DFT results

LC-ωPBE-D3(BJ)/SMD//B3LYP-D4 run on splitting of the Zr–N bond of Zr(OH)3-NHZr(OH)3 (a molecular model of the oxidised surface of zirconium nitride) on reaction with HF in water, 3 additional explicit waters, etchant concentration 1 mol/L, via initial coordination of the entering group to the metal (remark: this method missed its lab check; the metal has fewer neighbors than in many solids, so may react far more easily than its film; the metal may hold too few waters; ωB97M-V's barriers on metals are below measured ones; forms with a further bridge, which can be much lower, were left out) finished: Gibbs energy barrier at 25 °C (largest rise from the reactants or any minimum reached first) = 57.5 kJ/mol, log10 of the Eyring rate per bond in s⁻¹ (25 °C, 1 mol/L of etchant) = 2.7
DFT-PBEsol run on Re solute at the Cu(111)∥bcc-Ta(110) CSL interface, 0.78 nm² of interface per solute atom, supercell with 14:10 surface cells, rotation angle 10.2°, in-plane strains in Ta of 3.1% and -2.7% (remark: not checked against measurements; an idealized interface, with no sites tried inside the Ta) finished: segregation energy from a substitutional site in bulk Cu (negative if bound) (most stable site) = -1.39 eV
optB86b-vdW run on a bilayer of BiTeBr (Br-Bi-Te from the bottom) on BiTeBr (Te-Bi-Br from the bottom) in AbC BcA stacking, sites lettered from the bottom, anions in capitals (remark: not checked against measurements; sensitive to the choice of valence shells) finished: energy relative to AbC AbC stacking = 2.45 meV per unit cell, interlayer spacing between the facing atomic planes = 2.970 Å
rev-vdW-DF2 run on Zn substituting for Al at the coincidence interface of Al-terminated θ-CuAl2(001) with two sheets of graphene, a single solute atom per 1.08 nm², 3:20 in-plane cell ratio, misoriented by 15°, graphene strained 3.5%/-0.4% (remark: the same calculation in r2SCAN missed its lab check; an idealized interface, with no sites tried inside the graphene) finished: Rice-Wang change in the work of separation per solute atom (negative if embrittling) (solute on the CuAl2 fracture surface) = -0.02 eV